When the (101) facet of ordered Ta0.5Nb0.5C in I41/amd (slab thickness = 4.0 Å) is calculated with DFT-r2SCAN, the average DOS within approximately ±0.2 eV of the Fermi level is 0.325 states/eV per atom.
We ran DFT-HSE06 on the (001) facet of Ag3Al in C2/c (slab thickness = 7.0 Å) (remark: doubtful) and found that its average DOS within approximately ±0.2 eV of the Fermi level is 0.343 states/eV per atom.
We ran AM05 on the (100) facet of C5Ta2Zr3 in C2/m (slab thickness = 18.7 Å) and found that its average DOS within approximately ±0.2 eV of the Fermi level is 0.379 states/eV per atom.
We ran DFT-r2SCAN on the (110) facet of MgTaTi in P4/nmm (slab thickness = 6.9 Å) and found that its average DOS within approximately ±0.2 eV of the Fermi level is 1.158 states/eV per atom.
We ran DFT-r2SCAN on YbRu2Ge2 in I4/mmm (remark: doubtful: the average over energy may be far from the value at the Fermi level itself, and can even change the other way) and found that its average DOS within approximately ±0.2 eV of the Fermi level is 2.293 states/eV per atom.
When the (110) facet of AuCa2Pt in P4/mmm (slab thickness = 9.9 Å) is calculated with optB88-vdW (remark: doubtful), the average DOS within approximately ±0.2 eV of the Fermi level is 0.478 states/eV per atom.
We ran PBEsol+SOC on DyNiSb2 in P4/nmm and found that its average DOS within approximately ±0.2 eV of the Fermi level is 1.796 states/eV per atom, its maximum atom-resolved spin moment is 4.517 Bohr magnetons and its maximum on-site orbital magnetic moment (absolute value) is 2.709 Bohr magnetons.
We ran DFT-HSE06 on a (10-10)-oriented film of CHf2Zn (about 8 Å thick, orientation given in the ordered crystal's axes, with tin in place of the outermost zinc) (remark: doubtful) and found that its average DOS within approximately ±0.2 eV of the Fermi level is 0.311 states/eV per atom.
We ran DFT-PBEsol on the (10-10) facet of AgCa2Mg3 in P63/mmc (slab thickness = 5.3 Å) (remark: doubtful) and found that its average DOS within approximately ±0.2 eV of the Fermi level is 0.690 states/eV per atom.
We ran r2SCAN+SOC on La2Cu2GeSn in P-6m2 (remark: doubtful) and found that its average DOS within approximately ±0.2 eV of the Fermi level is 0.378 states/eV per atom.
When the (110) surface of PdAu2Sn4 in C2/m (3.9 Å film) is calculated with DFT-r2SCAN (remark: doubtful), the average DOS within approximately ±0.2 eV of the Fermi level is 0.503 states/eV per atom.
We ran r2SCAN+SOC on In3LaSc2 in P4/mmm and found that its average DOS within approximately ±0.2 eV of the Fermi level is 0.592 states/eV per atom.
We ran r2SCAN+SOC on the (11-20) facet of ordered SrMg0.5Zn0.5 in R3m (slab thickness = 9.5 Å) and found that its average DOS within approximately ±0.2 eV of the Fermi level is 1.015 states/eV per atom.
When a 2D sheet of Fe2Ga2S5 in P63/mmc (1L) is calculated with rVV10 (remark: not the ground state; doubtful: the cells may differ in a second way, such as a distortion that only some of them made, so their differences needn't come from the stated change), the average DOS within approximately ±0.2 eV of the Fermi level is 0.846 states/eV per atom.
When the (110) facet of AuPt3Zn2 in P4/mmm (slab thickness = 8.0 Å) is calculated with DFT-PBEsol, the average DOS within approximately ±0.2 eV of the Fermi level is 0.402 states/eV per atom.
We ran r2SCAN+D4 on the (100) facet of Cl2CuFRb in I4/mcm (slab thickness = 14.6 Å) (remark: doubtful: the k-mesh, or the interpolation on it, may be too coarse) and found that its average DOS within approximately ±0.2 eV of the Fermi level is 0.223 states/eV per atom.
We ran DFT-PBEsol on the (010) facet of InSn5 in Cmmm (slab thickness = 21.6 Å) (remark: doubtful) and found that its average DOS within approximately ±0.2 eV of the Fermi level is 0.548 states/eV per atom.
We ran DFT-PBEsol on the (010) facet of CuNi3Sn3 in Cm (slab thickness = 6.1 Å) and found that its average DOS within approximately ±0.2 eV of the Fermi level is 0.621 states/eV per atom.
We ran DFT (LDA) on the (110) surface of MgLa2Al in P4/mmm (5.3 Å film) and found that its average DOS within approximately ±0.2 eV of the Fermi level is 0.979 states/eV per atom.
When the (100) facet of AgRhTe4 in P2/m (slab thickness = 5.1 Å) is calculated with MVS, the average DOS within approximately ±0.2 eV of the Fermi level is 0.776 states/eV per atom.
We ran DFT (LDA) on the (11-20) facet of CSV2 in R-3m (slab thickness = 7.6 Å) and found that its average DOS within approximately ±0.2 eV of the Fermi level is 0.912 states/eV per atom.
We ran DFT-r2SCAN on the (10-10) facet of NiPt5 in P-62m (slab thickness = 16.3 Å) and found that its average DOS within approximately ±0.2 eV of the Fermi level is 1.143 states/eV per atom, its spin polarization around the Fermi energy is -26.11 % and its maximum atom-resolved spin moment is 1.232 Bohr magnetons.
When the (110) facet of Ag2Au5 in C2/c (slab thickness = 9.3 Å) is calculated with DFT-PBEsol, the average DOS within approximately ±0.2 eV of the Fermi level is 0.298 states/eV per atom.
When the (0001) facet of Co3Fe4 in R-3m (slab thickness = 11.3 Å) is calculated with v2-sregTM, the average DOS within approximately ±0.2 eV of the Fermi level is 0.576 states/eV per atom, the spin polarization around the Fermi energy is -52.57 % and the maximum atom-resolved spin moment is 3.080 Bohr magnetons.